We ran r²SCAN+rVV10 on layered hexagonal phase of Al0.67Sc0.33N containing magnesium at 2.08% and hafnium at 2.08% of the cation sites, constrained to stay flat (0 GPa, Al30Sc16HfMgN48 quasirandom supercell, single configuration) and found that its ECN(Al) is 4.5, its mean bond length around Al is 1.978 Å, its ECN(Sc) is 4.9, its mean bond length around Sc is 2.112 Å, its ECN(Mg) is 4.7 and its mean bond length around Mg is 2.118 Å. When tetragonal P42/nmc HfO2 with Al substituting 6.25% of the cation sites and charge-compensating vacancies on 1.56% of the O sites (film constrained in plane to the (111) net of the polar phase, biaxially strained by 0%, own lowest-energy orientation, alloy modeled by one Hf30Al2O63 SQS) is calculated with r²SCAN+rVV10 (remark: the tetragonal cell is distorted, and is tetragonal only on average), the ECN(Al) is 4.0, the mean bond length around Al is 1.797 Å, the ECN(Hf) is 6.5, the mean bond length around Hf is 2.127 Å, the ECN(O) is 3.1 and the mean bond length around O is 2.100 Å. We ran r²SCAN+rVV10 on zb-Al0.67Sc0.33N:Mg,Ti with Mg on 2.08% and Ti on 2.08% of cation sites (0 GPa, Al30Sc16TiMgN48 quasirandom supercell, single configuration) and found that its ECN(Al) is 4.0, its mean bond length around Al is 1.911 Å, its ECN(Sc) is 4.0, its mean bond length around Sc is 2.073 Å, its ECN(Mg) is 4.0 and its mean bond length around Mg is 2.066 Å. We ran r²SCAN+rVV10 on wurtzite AlN with Ca on 16.7% of the cation sites and Zr on 16.7% of the cation sites ((0001) film at 0% biaxial strain, one quasi-random Al32Ca8Zr8N48 cell) and found that its ECN(Al) is 3.9, its mean bond length around Al is 1.911 Å, its ECN(Ca) is 4.0, its mean bond length around Ca is 2.281 Å, its ECN(Zr) is 4.0 and its mean bond length around Zr is 2.067 Å. When In-doped zinc-blende AlN (16.7% of cations replaced) (0 GPa, Al40In8N48 quasirandom supercell, single configuration) is calculated with r²SCAN+rVV10, the ECN(Al) is 4.0, the mean bond length around Al is 1.900 Å, the ECN(In) is 4.0, the mean bond length around In is 2.118 Å, the ECN(N) is 3.8 and the mean bond length around N is 1.918 Å. When wurtzite AlN co-doped with Be (12.5% of cation sites) and Si (12.5% of cation sites) (0 GPa, Al36Be6Si6N48 quasirandom supercell, single configuration) is calculated with r²SCAN+rVV10, the ECN(Al) is 3.9, the mean bond length around Al is 1.878 Å, the ECN(Si) is 3.9, the mean bond length around Si is 1.766 Å, the ECN(Be) is 3.8 and the mean bond length around Be is 1.800 Å. We ran r²SCAN+rVV10 on zb-AlN:Ca,Ti with Ca on 8.33% and Ti on 8.33% of cation sites (0 GPa, Al40Ca4Ti4N48 quasirandom supercell, single configuration) and found that its ECN(Al) is 4.0, its mean bond length around Al is 1.900 Å, its ECN(Ti) is 3.9, its mean bond length around Ti is 1.922 Å, its ECN(Ca) is 4.0 and its mean bond length around Ca is 2.240 Å. We ran r²SCAN+rVV10 on rock salt AlN with O on 12.5% of the anion sites and compensating vacancies on 4.17% of the cation sites (stress-free, Al46N42O6 cell) and found that its ECN(Al) is 5.9, its mean bond length around Al is 2.005 Å, its ECN(N) is 5.9, its mean bond length around N is 2.010 Å, its ECN(O) is 4.6 and its mean bond length around O is 1.964 Å. When In-doped zinc-blende Al0.83Sc0.17N (4.17% of cations replaced) (0 GPa, Al38Sc8In2N48 quasirandom supercell, single configuration) is calculated with r²SCAN+rVV10, the ECN(Al) is 4.0, the mean bond length around Al is 1.903 Å, the ECN(Sc) is 4.0, the mean bond length around Sc is 2.063 Å, the ECN(In) is 4.0 and the mean bond length around In is 2.120 Å. When wurtzite AlN co-doped with Ca (33.3% of cation sites) and V (16.7% of cation sites) (0 GPa, Al24Ca16V8N48 quasirandom supercell, single configuration) is calculated with r²SCAN+rVV10, the ECN(Al) is 3.6, the mean bond length around Al is 1.897 Å, the ECN(V) is 3.7, the mean bond length around V is 1.810 Å, the ECN(Ca) is 3.9 and the mean bond length around Ca is 2.298 Å. We ran r²SCAN+rVV10 on layered hexagonal phase of AlN containing magnesium at 16.7% and hafnium at 16.7% of the cation sites, constrained to stay flat (0 GPa, Al32Mg8Hf8N48 quasirandom supercell, single configuration) and found that its ECN(Al) is 4.5, its mean bond length around Al is 1.965 Å, its ECN(Mg) is 4.8, its mean bond length around Mg is 2.099 Å, its ECN(Hf) is 4.8 and its mean bond length around Hf is 2.083 Å. When tetragonal (P42/nmc) HfO2 with Al on 12.5% of the cation sites and compensating vacancies on 3.12% of the O sites, with the dopants filling adjacent cation planes in turn, normal to the polar phase's a axis (stress-free, Hf28Al4O62 cell) is calculated with r²SCAN+rVV10 (remark: the tetragonal cell is distorted, and is tetragonal only on average), the ECN(Al) is 4.4, the mean bond length around Al is 1.850 Å, the ECN(Hf) is 6.5, the mean bond length around Hf is 2.124 Å, the ECN(O) is 3.1 and the mean bond length around O is 2.083 Å.